Calculated properties

* aminated (001) surface of monoclinic HfO2 with 3.8 bridging NH2 and 3.8 bridging OH groups per nm², Hf atom (bonded to 4 N, and to O and N of the surface) of intact adsorbed Hf(NMe2)4, coverage 0.95 per nm²: HSE06 ΔSCF on r2SCAN+rVV10 geometries (remark: its lab check passed, but had no case like this; the surface is metastable, as it has a lower form; its calibration, in a metal, may not carry over; at best metastable, as a reacted form is lower; less sure for a transition metal in a compound) Hf 4f7/2 binding energy (referenced to the vacuum level of the adsorbate-free surface, calibrated to one measured line) 19.90 eV